Calculations on C2H8N6NiS2 (space group P21/c, #14) (external pressure of 2 GPa) with DFT-LDA yield a calculated E_g (direct) of 1.471 eV.

With HSE06 hybrid DFT, we obtain for InCd2AgS4 (space group Cm, #8) a calculated E_g (direct) of 1.280 eV and a median of the energy distribution of optical transitions of 6.627 eV.

Calculations on rutile lead dioxide ((001) biaxial strain, ε = +2%) with HSE06 hybrid DFT yield a calculated E_g (direct) of 0.302 eV and a median of the energy distribution of optical transitions of 5.316 eV.

With HSE06 hybrid DFT, we obtain for Nb2SbO7F (space group Cmmm) (-3% biaxial strain in the (001) plane) a calculated E_g (direct) of 4.139 eV, a strain energy of 46.72 meV per atom and a mean in-plane normal stress in the tension-positive convention of -22.24 GPa.